[PBE0-D3(BJ)//ωB97X-D3(BJ)] dissociative electron ionisation of an isolated CuClBr molecule giving neutral CuCl, Br⁺ and 2 outgoing electrons (remark: not checked against measurements; the double hybrid and the other functionals disagree): 0 K thermochemical limit for the reaction = 14.08 eV
[ωB97M-V//PBE0-D3(BJ)] gas-phase reaction ZnMe(Me-amd) → ZnMe + Me-amd, Me-amd: N,N'-dimethylacetamidinato (remark: not checked against measurements; unsure, as CCSD(T) disagrees): bond dissociation enthalpy at 298 K = 354.2 kJ mol⁻¹, ΔG (298 K, 1 bar) = 309 kJ mol⁻¹, ΔG (500 K, 1 bar) = 275 kJ mol⁻¹, ΔG (700 K, 1 bar) = 241 kJ mol⁻¹